Calculated properties

formula & space group & system & theory & remark & result & experiment \\
\hline
Hf2ZrS3Se3 & Cm, no. 8 & two-dimensional structure, thickness 1 layer & PBE+D3(BJ) & - & cleavage energy 0.41 J/m2 & - \\
Cd2Zn2S3Se & P3m1, no. 156 & neutral selenium vacancy defect, vs. pure elements, 32 atoms/cell & DFT (LDA) & doubtful: it includes the strain energy of another functional's geometry & formation energy 4.57 eV & - \\
Mo4S3Te5 & P3m1 & Sb substituting for Te (site 1 of 5), 1 in 15 & rev-vdW-DF2 & doubtful & net spin moment of the cell 0.000 μB; largest spin moment on one atom 0.000 μB & - \\
beta-silicon nitride (0001) surface & - & film thickness 4.4 Å & WC & - & electron affinity 4.71 eV & Si3N4 (amorphous): electron affinity = 2 eV \\
PbBi & - & (001) film, about 13 Å thick, with Cd for the outermost Pb & DFT-PBEsol & - & mean distance to the nearest neighbour 3.025 Å; height between the outermost atoms 9.350 Å; distance from a replaced site to the nearest atom of the rest of the film 2.947 Å & - \\
palladium ditelluride & Pa-3, no. 205 & neutral antisite palladium on the tellurium sublattice, periodic cell with 24 atoms & DFT-PBEsol & - & mean outward shift of the defect site's first shell of neighbours -0.042 Å; largest shift of a host atom 0.374 Å & - \\
2H-SnS2 & P-3m1 & sheet, 1 layer & PBE+D3(BJ) & - & mean distance to the nearest neighbour 2.583 Å; height between the outermost atoms 2.970 Å; lattice constant a 3.661 Å & - \\
ordered MgTe0.25Se0.75 (11-20) surface & R3m, no. 160 & film thickness 8.7 Å & DFT-PBEsol & - & electron affinity 3.35 eV & - \\
Tl8C4Te2SeS & R3m & - & PET-MAD-S 1.6 (machine-learned potential) & - & formation energy 0.73 eV/atom & - \\
TaNbCN & P3m1, no. 156 & neutral nitrogen vacancy defect, periodic cell with 36 atoms & DFT-PBEsol & - & mean outward shift of the defect site's first shell of neighbours 0.031 Å; largest shift of a host atom 0.033 Å & - \\
WSnTe4 & Imma, no. 74 & - & DFT-PBEsol & - & formation energy 0.02 eV/atom & - \\
Zn2SeTe & P3m1 & (11-20) surface, 6.2 Å film & DFT-PBEsol & - & ionization energy 5.64 eV & - \\
WTiC2 & P-6m2 & (11-20) surface, 5.4 Å film & DFT-PBE & - & work function 4.34 eV & - \\
Ba2TiTaO6 & P4/mmm, no. 123 & neutral oxygen vacancy defect (next to 2 Ta), periodic cell with 30 atoms & DFT-PBEsol & doubtful: the average over energy may be far from the value at the Fermi level itself, and can even change the other way & density of states within about 0.4 eV of the Fermi level 0.283 states/eV per atom & - \\
Ga2Te3 & R-3m & - & DFT-PBEsol & - & volume 25.5 Å³/atom & - \\
ordered In0.5Al0.5N & P3m1, no. 156 & - & MACE-MPA-0 (machine-learned potential) & - & volume 13.2 Å³/atom & - \\